Computed values

reaction Ru(PhEt)(chd)* + O* → Ru(cyclo[C(CHCH3)CHCHCHCHCH])(chd)* + OH* on Ru(0001) precovered with 5.0 O per nm², 1.59 nm² cell, PhEt: ethylbenzene, chd: 1,3-cyclohexadiene; RPBE//rev-vdW-DF2; barrier height from the separately adsorbed reactants 1.44 eV
*C2H5 + *O → *CH3CH + *OH on Mo(111); rev-vdW-DF2 (remark: this method missed its lab check); barrier height from the separately adsorbed reactants 1.13 eV